{"compound": "wurtzite aluminum nitride", "space_group": "No. 186", "system": "Pt_Al defect, charge 0, spin 3/2, about C3v symmetry, nucleus: N with 4 Al at 1.88 to 1.90 Å, 4.8 Å from the atom with the most spin, mean of 9 alike", "method": "HSE", "¹⁴N isotropic hyperfine coupling constant [MHz]": 0.74, "axial part b of the ¹⁴N hyperfine interaction (A∥ = a_iso + 2b) [MHz]": 0.25, "¹⁴N nuclear quadrupole coupling constant [MHz]": -0.16, "quadrupole asymmetry parameter": 0.33, "Voronoi spin population of the atom [electrons]": 0.012, "integrated s spin density inside the atomic PAW sphere [electrons]": 0.001}
{"compound": "hexagonal gallium nitride", "system": "H_i-As_N complex, charge 0, spin 1/2, about Cs symmetry, nucleus: N with 1 H at 1.06 Å and 3 Ga at 1.90 Å, 2.87 Å from the atom with the most spin", "method": "HSE", "remark": "this charge is never the stable one", "¹⁴N isotropic hyperfine coupling constant [MHz]": 61.3, "axial part b of the ¹⁴N hyperfine interaction (A∥ = a_iso + 2b) [MHz]": 9.09, "¹⁴N nuclear quadrupole coupling constant [MHz]": 0.70, "quadrupole asymmetry parameter": 0.40, "Voronoi spin population of the atom [electrons]": 0.155, "integrated s spin density inside the atomic PAW sphere [electrons]": 0.021}